an N-vacancy–2H complex near the interface of an Al2O3 overlayer on GaN(0001) (d = 1.5 Å into GaN, interface 1: Ga-polar GaN(0001)/Al2O3) was studied in r²SCAN (remark: one site in one model; the defect moves or rebonds away from this site; includes a wider rearrangement of the stack; the passivant doesn't stay bonded at the defect; its depth differs with its charge; not checked against measurements), where its binding energy (positive if bound) relative to 2 separate atoms of interstitial H 5.1 Å into the GaN (Fermi level at the VBM of GaN) equals 0.37 eV and its binding energy (positive if bound) relative to 2 separate atoms of interstitial H 5.1 Å into the GaN (Fermi level at mid-gap of GaN) equals 1.05 eV.